First-principles data

| formula | case | functional | remark | result |
|---|---|---|---|---|
| β-Si3N4(0001) surface with 6.0 NH2/nm² and 6.0 NH/nm² | reaction N-H* + NiCp2 → N-Ni(C5H5)* + CpH (first ligand exchange), surface cell area 1.50 nm² | RPBE//r2SCAN+rVV10 | r2SCAN+rVV10 missed its lab check on barriers; a second program differs on some of this step's energies | ΔE‡ (from the adsorbed state) 2.41 eV; saddle-point energy relative to the separated reactants 2.67 eV; reverse reaction barrier relative to the adsorbed product state 1.38 eV; overall barrier height, largest energy difference between any state and a later, higher one, counting desorption 2.67 eV |
| bare (001) surface of monoclinic WO3 | etch step *OH + *OH → *O + H2O(g) (H2O forming from OH and a neighbouring OH; once the site has reacted with 2 HF), surface unit cell of 1.08 nm² | RPBE//r2SCAN+rVV10 | not checked against measurements; the initial surface may have a lower form | ΔE‡ 0.79 eV; activation energy of the reverse reaction, measured from the adsorbed products 1.17 eV |
| GaN (10-10) facet with one Ga–NH2 bond per top Ga and one N–H bond per top N | reaction N-H* + WF6 → N-WF5* + HF (first ligand exchange), 0.99 nm² surface cell | RPBE//r2SCAN+rVV10 | r2SCAN+rVV10 missed its lab check on barriers; other bonds change too | intrinsic activation energy (adsorbed state to transition state) 0.78 eV; relative energy of the TS (separated reactants = 0) 0.72 eV; reverse barrier height measured from the adsorbed product state 1.07 eV |
| Si(100)-(2×1), with one H on each dimer atom | reaction Si-H* + Sn(NMe2)4 → Si-Sn(NMe2)3* + HNMe2 (ligand exchange on a hydrogen-ended surface), 1.18 nm² cell | RPBE//r2SCAN+rVV10 | not checked against measurements | Ea,fwd, largest local-minimum-to-saddle rise 0.34 eV; activation energy of the reverse step, largest rise from a minimum to a saddle 0.66 eV |
| hydroxylated m-HfO2(-111) (2.3 terminal OH nm⁻², 2.3 bridging OH nm⁻²) | reaction O-H* + O-Mg(C5H5)* → (O)2Mg* + CpH (later ligand exchange; following O-H* + MgCp2 → O-Mg(C5H5)* + CpH; the grafted Mg is bonded to two O and one OH of the surface), 1.31 nm² surface cell | RPBE//r2SCAN+rVV10 | r2SCAN+rVV10 missed its lab check on barriers | barrier height ΔE‡ 0.94 eV; reverse barrier height measured from the adsorbed product state 0.05 eV; largest energy rise from any state to any later state along the reaction coordinate, including product desorption 1.39 eV |
| hydroxylated α-quartz SiO2(10-10) with 7.6 vicinal silanols nm⁻² | etch step (*O)3SiF + HCl(g) → (*O)2SiClF + *OH (HCl breaking the Si-O back bond), 1.31 nm² supercell | RPBE//r2SCAN+rVV10 | r2SCAN+rVV10 missed its lab check on barriers | barrier height ΔE‡ above the adsorbed pre-reaction complex 2.58 eV; relative TS energy (separated reactants = 0) 2.48 eV; energy barrier for the reverse reaction 1.90 eV |
| Ge(110) with a single hydrogen atom chemisorbed on each first-layer germanium atom | etch step (*Ge)(*GeH)GeBr2 → the surface without it + GeBr2(g) (GeBr2 leaving; once the site has reacted with 1 HBr), 1.36 nm² supercell | HSE06-D3(BJ)//r2SCAN+rVV10 | r2SCAN+rVV10 missed its lab check on barriers | kinetic barrier 1.15 eV; activation energy of the reverse reaction starting from the adsorbed products 0.94 eV; overall activation barrier including desorption (largest uphill energy difference from any state to a later one) 1.15 eV |
| 2×1-reconstructed clean Ge(001) | reaction S (adatom) + Ge (top layer) → S (top layer) + Ge (adatom) (an adatom's exchange into the top layer), surface cell area 2.56 nm² | RPBE//r2SCAN+rVV10 | not checked against measurements | forward reaction barrier, Ea,fwd 0.98 eV; barrier for the back reaction out of an intermediate 0.68 eV |